DFT results

| Formula | Symmetry | Theory | Formation energy [eV per atom] |
|---|---|---|---|
| Mg4PtCu3 | P4/mmm | r2SCAN | -0.29 |
| AuPd4In | Cmmm | PET-OMat-S (machine-learned potential) | -0.31 |